DFT results

Q: What does r2SCAN+rVV10 give for Ca4PbS5 [I4/m, #87]?
A: The average volume per atom is 24 Å^3/atom.

Task: estimate the r2SCAN result for Ni6Ag3Cd2In13 [P-3m1, #164].
Answer: average volume per atom 20 Å^3/atom

Task: estimate the HSE06 result for KZn(NH2)2F [Cmcm].
Answer: average volume per atom 14 Å^3/atom

Task: estimate the r2SCAN result for MgBeSiB5 [P21/c, #14].
Answer: average volume per atom 10 Å^3/atom

Q: What does r2SCAN+rVV10 give for NaCaSn3GeAs4 [Pm, #6]?
A: The average volume per atom is 25 Å^3/atom.

Q: What does r2SCAN give for half-Heusler HfIrAs [F-43m, #216]?
A: The average volume per atom is 19 Å^3/atom.

Task: estimate the r2SCAN result for Co3Pd [P63/mmc].
Answer: average volume per atom 12 Å^3/atom

Q: What does r2SCAN give for V3O7 [C2/m, #12]?
A: The average volume per atom is 12 Å^3/atom.

Q: What does r2SCAN give for Na3TlY4Se2S6 [R-3m, #166]?
A: The average volume per atom is 25 Å^3/atom.

Task: estimate the r2SCAN result for ZrCu4Ag [F-43m, #216].
Answer: average volume per atom 14 Å^3/atom

Q: What does HSE06 give for Zr5O6S4 [I4/mmm, #139]?
A: The average volume per atom is 13 Å^3/atom.

Q: What does r2SCAN give for BaMg2Al2N4 [P4/m]?
A: The average volume per atom is 13 Å^3/atom.

Task: estimate the r2SCAN result for Ni3BeSi2 [P212121, #19].
Answer: average volume per atom 10 Å^3/atom

Q: What does r2SCAN give for ScHf5C6 [C2/m, #12]?
A: The average volume per atom is 13 Å^3/atom.

Q: What does r2SCAN give for K2La2AlNb2O10 [I4/mmm, #139]?
A: The average volume per atom is 13 Å^3/atom.

Q: What does r2SCAN give for CuVS3 [Pnma]?
A: The average volume per atom is 18 Å^3/atom.